First-principles data

| crystal | symmetry | functional | result |
|---|---|---|---|
| ErIG (Er3Fe5O12) | - | r2SCAN+U | site moments without 4f moments (O) 0.07 μB |
| SmCoB5O10 | P21/c | r2SCAN+U | site moments without 4f moments (Co) 2.63 μB |